formula	system	method	remark	result
the reaction HCOOH* → HCO* + OH* on Rh(211) precovered with 1.7 (EtCp) per nm²	1.78 nm² cell	optB88-vdW//rev-vdW-DF2	not checked against measurements	reaction energy with each species adsorbed separately -0.56 eV
the reaction Cu(iPr-amd)* → Cu(CH3CH(CH3)NC(CH3)NC(CH3)CH3)* + H* on Al/Cu-terminated θ-CuAl2(101)	iPr-amd: N,N'-diisopropylacetamidinate	optB88-vdW//rev-vdW-DF2	this method puts whole depositions too far uphill	reaction energy with each species adsorbed separately 0.46 eV
the reaction CNH2* → NH2* + C* on Si/Ti-terminated Ti5Si3(0001)	-	r2SCAN+rVV10//rev-vdW-DF2	not checked against measurements; run without spin, with rev-vdW-DF2's change with spin added; the program warned about an electronic state; an adsorbed atom has sunk below the surface	reaction energy with each species adsorbed separately -3.36 eV
reaction Al(CH3)3* → Al(CH3)2* + CH3* on Al/Sc-terminated Al3Sc(111) precovered with 2.5 Me-amd per nm²	2.03 nm² cell, Me-amd: N,N'-dimethylacetamidinate	RPBE//rev-vdW-DF2	this method puts whole depositions too far uphill; the layer rearranges into a higher form than its reference, and a lower one may exist	reaction energy with each species adsorbed separately 0.83 eV
the reaction SiH4* + Br* → SiH3* + HBr* on Si-terminated HfSi(210) (axes b < c < a)	-	rev-vdW-DF2	not checked against measurements	reaction energy with each species adsorbed separately 1.43 eV
reaction cyclo[CH(SiI2)CHCHCHCH]* → cyclo[CH(SiI)CHCHCHCH]* + I* on Ni/Si-terminated NiSi(010) (axes b < a < c)	-	RPBE//rev-vdW-DF2	not checked against measurements; a bond is so stretched that an adsorbate may be little more than its pieces	reaction energy with each species adsorbed separately -0.43 eV
reaction Al(C2H5)(dmap)* → Al(dmap)* + C2H5* on Al-terminated NiAl(100)	dmap: 1-dimethylamino-2-propoxide	r2SCAN+rVV10//rev-vdW-DF2	this method puts whole depositions too far uphill	reaction energy with each species adsorbed separately -0.29 eV
F/Si(100)-(2×1) with F-Si-Si-F dimers	etch step (*Si)2CF2 + HF(g) → (*Si)CHF2 + *SiF (HF breaking the C-Si back bond; once the site has reacted with 1 F2; C in place of the reacting Si atom), 1.18 nm² cell	RPBE//r2SCAN+rVV10	not checked against measurements	reaction energy E_rxn of product formation at the best site located, referenced to infinitely separated reactants -0.69 eV
bond-breaking step HCOOH* → COOH* + H* on chlorine-precovered ruthenium (0001), 5.9 Cl nm⁻²	1.02 nm² cell	rev-vdW-DF2	not checked against measurements	reaction energy with each species adsorbed separately -0.24 eV
reaction Al(CH3CH(CH2)CH3)2(CH3)* → Al(CH3CH(CH2)CH3)2* + CH3* on Al-terminated D023-ZrAl3(110)	-	RPBE//rev-vdW-DF2	this method puts whole depositions too far uphill	reaction energy with each species adsorbed separately -0.23 eV
bond-breaking step HCOOH* → COOH* + H* on chlorine-precovered iridium (111), 7.8 Cl nm⁻²	1.03 nm² cell	optB88-vdW//rev-vdW-DF2	not checked against measurements; the layer rearranges into a higher form than its reference, and a lower one may exist; the search may have missed a lower arrangement of the layer	reaction energy with each species adsorbed separately -0.26 eV
the reaction Mo((CH3)3CN)2(N(CH3)2)* → Mo((CH3)3CN)2* + N(CH3)2* on Si-terminated Mo5Si3(110)	-	rev-vdW-DF2	this method puts whole depositions too far uphill	reaction energy with each species adsorbed separately -1.44 eV
reaction Pt(MeCp)* → Pt(cyclo[C(CH2)CHCHCHCH])* + H* on Pt(111)	-	r2SCAN+rVV10//rev-vdW-DF2	this method puts whole depositions too far uphill; an adsorbate's ring lies on the surface, and has nearly left its metal	reaction energy with each species adsorbed separately -0.35 eV
pristine RuO2(110) surface	etch step *OH + *OH → *O + H2O(g) (H2O forming from OH and a neighbouring OH; once the site has reacted with 2 HCl), 1.18 nm² cell	r2SCAN+rVV10	not checked against measurements; other bonds change too; r2SCAN+rVV10's magnetism here may be an artefact; the initial surface may have a lower form	ΔE to separated products, best site found 2.00 eV
elementary step CHCC* → CCC* + H* on the Al/Cu-terminated η2-CuAl(001) surface, with cell axes ordered b < c < a	-	r2SCAN+rVV10//rev-vdW-DF2	not checked against measurements	reaction energy with each species adsorbed separately 1.53 eV
Si0.5Ge0.5(100)-(2×1), with one Cl on each dimer atom	etch step (*Si)GeCl3 + Cl2(g) → *SiCl + GeCl4(g) (Cl2 breaking the last Ge-Si back bond; once the site has reacted with 2 Cl2), at the Ge that starts bonded to Cl at 2.18, Cl at 2.18, Cl at 2.19, Cl at 2.77 and Si at 2.53 Å, whose 2.53 Å bond breaks, 1.22 nm² cell	RPBE//r2SCAN+rVV10	not checked against measurements; includes the strain of a crowded layer; may include the relief of strain in an etched pit; one random arrangement of the alloy	ΔE_rxn with reactants and products at infinite separation -4.81 eV
reaction Ti(NH2)Cp2* → Ti(NH2)(Cp)* + (Cp)* on N/Ti-terminated TiN(100)	-	optB88-vdW//rev-vdW-DF2	this method puts whole depositions too far uphill	reaction energy with each species adsorbed separately -0.04 eV
CH3O* → CH3* + O* on Hf/N-terminated HfN(100)	-	RPBE//rev-vdW-DF2	not checked against measurements	reaction energy with each species adsorbed separately -0.71 eV
otherwise clean Ge(001)-2×1	reaction SbH2* → SbH* + H* (decomposition of an adsorbed fragment; the group's H moves to a surface Ge atom that is bonded to its site, and its Sb atom bonds to a surface Ge atom that is bonded to its site) at neighbouring atoms of two dimers in one row (Ge-SbH2 and Ge-H), 2.56 nm² cell	HSE06-D3(BJ)//r2SCAN+rVV10	not checked against measurements; a state with two lone dangling bonds may have a lower, spin-polarized form	energy change of the reaction -0.32 eV
hydroxylated monoclinic HfO2(-111) with 2.3×10¹⁴ terminal and 2.3×10¹⁴ bridging OH/cm²	etch step HF(g) → F (on 1 Hf) + H (on 1 O), with the surface's H-O formed, and O-H parted (HF splitting its H-F bond, starting over Hf and O), 1.31 nm² cell	HSE06-D3(BJ)//r2SCAN+rVV10	not checked against measurements	ΔE_rxn (separated reactants → product) -1.64 eV
cyclo[CH2CH2CH2CH2CH2]* → cyclo[CH2CH2CH2CH2CH]* + H* on Co/Si-terminated CoSi2(110)	-	r2SCAN+rVV10//rev-vdW-DF2	not checked against measurements	reaction energy with each species adsorbed separately -0.03 eV
SiHCl3* → SiHCl2* + Cl* step on Si-terminated t-MoSi2(112) at a C6H6 precoverage of 1.8 nm⁻²	1.65 nm² cell	optB88-vdW//rev-vdW-DF2	not checked against measurements; an adsorbed state may be short-lived	reaction energy with each species adsorbed separately -0.91 eV
elementary step WF6* + Al* → WF5* + AlF* on W(110)	-	optB88-vdW//rev-vdW-DF2	this method puts whole depositions too far uphill; an adsorbed state has a lower form, perhaps behind a barrier	reaction energy with each species adsorbed separately -2.67 eV
α-cristobalite SiO2(101) surface with a single-silanol density of 4.9 nm⁻²	reaction O-H* + Mn(iPr-amd)2 → O-Mn(iPr-amd)* + HiPr-amd (first ligand exchange; iPr-amd = N,N'-diisopropylacetamidinato), 1.63 nm² cell	HSE06-D3(BJ)//r2SCAN+rVV10	not checked against measurements; a second program differs on some of this step's energies	energy of the separated products relative to the separated reactants -0.87 eV; product-complex energy relative to the separated reactants (products adsorbed, not yet desorbed) -1.77 eV; energy required to desorb the gaseous product 0.90 eV
amorphous Si28B6P4O75 (BPSG, 3 B : 2 P : 14 Si)	reaction P-O + HCl → P-Cl + H-O of one molecule with one P-O bond, at one 1.58 Å bond picked for a low product, with the attacked P bonded to 4 O, and the leaving O to 1 P and 1 Si at an angle of 122° to the bond	r2SCAN on r2SCAN+rVV10 geometries	the same calculation in r2SCAN+rVV10 missed its lab check on reaction energies; the glass is a bond-switching model; other bonds change too; the molecule splits at another bond first	ΔEr with respect to the isolated gas molecule and the empty glass host (exothermic if < 0) 0.12 eV
bare InP(110)	etch step *PH2 + *PH → *P + PH3(g) (PH3 forming from PH2 and a neighbouring PH; once the site has reacted with 3 HF), 1.47 nm² cell	rev-vdW-DF2//r2SCAN+rVV10	not checked against measurements; other bonds change too; the initial surface may have a lower form; the reference surface relaxed to a lower form	ΔE to separated products, best site found 1.10 eV
the reaction CH3* → CH2* + H* on Si-terminated IrSi(011) (axes b < a < c) precovered with 8.9 CH3 per nm²	1.57 nm² cell	r2SCAN+rVV10//rev-vdW-DF2	not checked against measurements; the layer has a lower arrangement that the search missed	reaction energy with each species adsorbed separately -0.60 eV
*Al(CH3)2Cl → *Al(CH3)Cl + *CH3 on the Al-terminated (10-11) facet of Ni2Al3	-	optB88-vdW//rev-vdW-DF2	this method puts whole depositions too far uphill	reaction energy with each species adsorbed separately -0.27 eV
Al(CH3)2Cl(a) → Al(CH3)Cl(a) + CH3(a), RuAl(110), Al/Ru termination	-	RPBE//rev-vdW-DF2	this method puts whole depositions too far uphill	reaction energy with each species adsorbed separately -0.16 eV
glassy SnO2	reaction Sn-O + H2 → Sn-H + H-O of one molecule with one Sn-O bond, at one typical bond	r2SCAN on r2SCAN+rVV10 geometries	the same calculation in r2SCAN+rVV10 missed its lab check on reaction energies; a learned potential made the glass; the search is unsure in glasses with a metal; reducing the cations instead may be far more favourable; many such bonds gave no path; the attacked bond doesn't fully break	ΔEr with respect to the isolated gas molecule and the empty glass host (exothermic if < 0) 1.21 eV
reaction cyclo[CH2CH2CH2CH2CH]* → cyclo[CH2CH2CH2CHCH]* + H* on Mo/N-terminated β-Mo2N(001)	-	r2SCAN+rVV10//rev-vdW-DF2	not checked against measurements	reaction energy with each species adsorbed separately -0.37 eV
otherwise hydrogen-covered (0001) surface of InN in its (2 × 2) reconstruction with nitrogen adatoms	reaction Cl* + H* → HCl(g) (recombinative desorption) at an adatom and the nearest rest atom (N-H and In-Cl), 1.30 nm² cell	r2SCAN+rVV10	not checked against measurements; a structure isn't fully relaxed	reaction energy ΔEr to the isolated products 4.31 eV